DFT results

r2SCAN meta-GGA predicts that Ni$_{0.68}$Y$_{0.26}$Ti$_{0.06}$ glass (remark: a learned potential made the glass) has a material density of 7.091 g/cc, a mean coordination number of 11.5, a mean nearest-neighbour bond distance of 2.760 Å and a per-atom formation energy of -0.260 eV per atom.
r2SCAN with HSE06's shift predicts that Zn$_{0.63}$Ga$_{0.26}$Sn$_{0.11}$O$_{1.24}$ glass (remark: a learned potential made the glass) has an index of refraction at 633 nm of 2.018.
r2SCAN+rVV10 predicts that Ge$_{0.15}$Te$_{0.42}$Se$_{0.43}$ glass (remark: a learned potential made the glass) has a material density of 4.940 g/cc, a Young's modulus of 17.3 GPa, a mean coordination number of 2.38, a mean nearest-neighbour bond distance of 2.546 Å and a per-atom formation energy of -0.0269 eV per atom.
r2SCAN meta-GGA gives amorphous B44Ge36Si20 oxide (remark: a learned potential made the glass) a zero-frequency dielectric constant of 4.34.
r2SCAN with HSE06's shift predicts that Al$_{0.79}$Si$_{0.13}$Lu$_{0.08}$O$_{1.565}$ glass (remark: a learned potential made the glass) has a computed Tauc band gap of 5.90 eV and an index of refraction at 633 nm of 1.679.
r2SCAN meta-GGA predicts that amorphous Hf80Mg20 oxynitride with 41% N (remark: a learned potential made the glass) has a zero-frequency dielectric constant of 23.0.
r2SCAN with HSE06's shift gives Ge$_{0.27}$Te$_{0.4}$S$_{0.33}$ glass (remark: a learned potential made the glass) an index of refraction at 1550 nm of 3.335.
r2SCAN meta-GGA predicts that Sn$_{0.4}$In$_{0.27}$Zr$_{0.26}$W$_{0.07}$O$_{1.935}$ glass (remark: a learned potential made the glass) has a zero-frequency dielectric constant of 17.9.
r2SCAN meta-GGA predicts that amorphous Mg54Si37Sc9 oxide (remark: a learned potential made the glass) has a ΔE$_{form}$ of -3.00 eV per atom.
r2SCAN+rVV10 predicts that Sn$_{0.56}$Zn$_{0.26}$Ga$_{0.11}$In$_{0.07}$O$_{1.65}$ glass (remark: a learned potential made the glass) has a material density of 6.283 g/cc, a Young's modulus of 119 GPa, a mean cation coordination number of 5.36, a mean nearest-neighbour bond distance of 2.043 Å and a per-atom formation energy of -1.74 eV per atom.
r2SCAN+rVV10 gives SiBSrO$_{x}$N$_{y}$ glass (Si:B:Sr = 82:9:9, O:N = 41:59) (remark: a learned potential made the glass) a material density of 2.990 g/cc, a Young's modulus of 154 GPa, a mean cation coordination number of 4.17, a mean nearest-neighbour bond distance of 1.834 Å and a per-atom formation energy of -1.79 eV per atom.
r2SCAN meta-GGA predicts that AlSiO$_{x}$N$_{y}$ glass (Al:Si = 62:38, O:N = 78:22) (remark: a learned potential made the glass) has a zero-frequency dielectric constant of 7.60.
r2SCAN+rVV10 gives In$_{0.46}$Ga$_{0.37}$Sn$_{0.17}$O$_{1.58}$ glass (remark: a learned potential made the glass) a material density of 6.286 g/cc, a Young's modulus of 106 GPa, a mean cation coordination number of 5.28, a mean nearest-neighbour bond distance of 2.052 Å and a per-atom formation energy of -1.85 eV per atom.
r2SCAN with HSE06's shift predicts that Ge$_{0.44}$Sb$_{0.19}$Se$_{0.37}$ glass (remark: a learned potential made the glass; this method failed a lab check: Tauc gap, between like materials) has a computed Tauc band gap of 0.550 eV.
r2SCAN meta-GGA predicts that amorphous Sb23Ge10Se67 (remark: a learned potential made the glass) has a zero-frequency dielectric constant of 19.2.
r2SCAN meta-GGA gives Hf$_{0.56}$Al$_{0.3}$Si$_{0.14}$O$_{1.85}$ glass (remark: a learned potential made the glass) a zero-frequency dielectric constant of 13.8.
r2SCAN meta-GGA gives amorphous Si93O7 at 2.305 g/cm³ (remark: a learned potential made the glass) a zero-frequency dielectric constant of 15.2.
r2SCAN meta-GGA gives SiTaO$_{x}$N$_{y}$ glass (Si:Ta = 81:19, O:N = 72:28) (remark: a learned potential made the glass) a ΔE$_{form}$ of -2.282 eV per atom.
r2SCAN+rVV10 gives YZrAlHfO$_{x}$N$_{y}$ glass (Y:Zr:Al:Hf = 48:23:16:13, O:N = 65:35) (remark: a learned potential made the glass) a material density of 5.544 g/cc, a Young's modulus of 127 GPa, a mean cation coordination number of 5.62, a mean nearest-neighbour bond distance of 2.198 Å and a per-atom formation energy of -2.93 eV per atom.
r2SCAN meta-GGA gives Ta$_{0.55}$Nb$_{0.39}$Zr$_{0.06}$O$_{2.47}$ glass (remark: a learned potential made the glass) a zero-frequency dielectric constant of 21.0.
r2SCAN meta-GGA predicts that SiZrO$_{x}$N$_{y}$ glass (Si:Zr = 93:7, O:N = 24:76) (remark: a learned potential made the glass) has a zero-frequency dielectric constant of 8.45.
r2SCAN with HSE06's shift gives Ge$_{0.34}$Te$_{0.45}$Se$_{0.21}$ glass (remark: a learned potential made the glass) an index of refraction at 1550 nm of 3.925.
r2SCAN with HSE06's shift gives amorphous As40S60 (remark: a learned potential made the glass; this method failed a lab check: Tauc gap, between like materials) a computed Tauc band gap of 2.00 eV.
r2SCAN+rVV10 gives Ga$_{0.24}$Sb$_{0.25}$Te$_{0.51}$ glass (remark: a learned potential made the glass) a material density of 5.613 g/cc, a Young's modulus of 27.4 GPa, a mean coordination number of 3.05, a mean nearest-neighbour bond distance of 2.756 Å and a per-atom formation energy of -0.149 eV per atom.
a learned potential predicts that amorphous Si52Al30Y18 oxynitride with 34% N has a mass density ρ$_{m}$ of 3.295 g/cc, a number density of atoms of 80.48 atoms/nm³ and a mean cation coordination number of 4.529.
r2SCAN+rVV10 predicts that In$_{0.37}$Mg$_{0.27}$Sn$_{0.19}$W$_{0.17}$O$_{1.715}$ glass (remark: a learned potential made the glass) has a material density of 6.276 g/cc, a Young's modulus of 99.6 GPa, a mean cation coordination number of 5.50, a mean nearest-neighbour bond distance of 2.057 Å and a per-atom formation energy of -2.14 eV per atom.
r2SCAN with HSE06's shift predicts that Ge$_{0.06}$As$_{0.15}$S$_{0.79}$ glass (remark: a learned potential made the glass; this method failed a lab check: Tauc gap, between like materials) has a computed Tauc band gap of 2.43 eV.
r2SCAN with HSE06's shift gives ZrLaAlHfO$_{x}$N$_{y}$ glass (Zr:La:Al:Hf = 39:24:22:15, O:N = 69:31) (remark: a learned potential made the glass) a computed Tauc band gap of 3.66 eV and an index of refraction at 633 nm of 2.255.
r2SCAN with HSE06's shift predicts that Si$_{0.27}$Te$_{0.37}$Se$_{0.26}$S$_{0.1}$ glass (remark: a learned potential made the glass; this method failed a lab check: Tauc gap, between like materials) has a computed Tauc band gap of 1.41 eV.
r2SCAN with HSE06's shift gives amorphous Hf58Si25Al11Ti6 oxide (remark: a learned potential made the glass) a computed Tauc band gap of 4.63 eV and an index of refraction at 633 nm of 1.892.
r2SCAN meta-GGA gives Si$_{0.57}$C$_{0.25}$O$_{0.09}$H$_{0.09}$ glass (2.462 g/cc) (remark: a learned potential made the glass) a zero-frequency dielectric constant of 13.5.
r2SCAN meta-GGA predicts that Zn$_{0.52}$Ga$_{0.48}$O$_{1.24}$ glass (remark: a learned potential made the glass) has a zero-frequency dielectric constant of 12.6.